First-principles data

When bismuth nickelate (R3) is calculated with r2SCAN+U, the B_0 is 137 GPa.
We ran r2SCAN on ZrCoPdIn (F-43m) and found that its B_0 is 144 GPa.
When Sm₃RbF₁₀ (Fm-3m) is calculated with r2SCAN, the B_0 is 90 GPa.
We ran r2SCAN on ScMnGa5 (P4/mmm) and found that its B_0 is 81 GPa.
We ran r2SCAN on Ni₈SiP₂ (Immm) and found that its B_0 is 215 GPa.
When Tb2TiO5 (Pnma) is calculated with r2SCAN, the B_0 is 150 GPa.
When Ag₂Cu₉Y (R-3m) is calculated with r2SCAN, the B_0 is 127 GPa.
We ran r2SCAN on Sr5LaZn6 (Cmmm) and found that its B_0 is 31 GPa.
We ran r2SCAN+rVV10 on IrThSb (F-43m) and found that its B_0 is 133 GPa.
We ran r2SCAN on Ga₃Ir₄ZrLa₂ (P-4m2) and found that its B_0 is 136 GPa.
We ran r2SCAN on ScGeTaO₆ (P4₂nm) and found that its B_0 is 225 GPa.
We ran r2SCAN on Pt₁₂MgY₃ (P4/mmm) and found that its B_0 is 190 GPa.
When Co₆ZrGe₆ (P6/mmm) is calculated with r2SCAN, the B_0 is 189 GPa.
We ran r2SCAN on NaPrSe₂O₈ (P-1) and found that its B_0 is 57 GPa.
We ran r2SCAN+rVV10 on AgLaSrS₃ (Pnma) and found that its B_0 is 52 GPa.
When ZnCu₆Pt (P4/mmm) is calculated with r2SCAN, the B_0 is 170 GPa.
When Ba₆Te₅S (C2/m) is calculated with r2SCAN+rVV10, the B_0 is 34 GPa.
When AlPtY (Pnma) is calculated with r2SCAN, the B_0 is 121 GPa.
When In₃Au₂Ca₂ (C2/m) is calculated with r2SCAN, the B_0 is 60 GPa.
When NiCaF₆ (R-3) is calculated with r2SCAN+U, the B_0 is 28 GPa.
We ran r2SCAN on MoNi5 (P-62m) and found that its B_0 is 242 GPa.
We ran r2SCAN on CuEuPrS₃ (Pnma) and found that its B_0 is 71 GPa.
When Cr2NiIr9 (P4/mmm) is calculated with r2SCAN, the B_0 is 312 GPa.
We ran r2SCAN on VSnCuS₄ (Imma) and found that its B_0 is 86 GPa.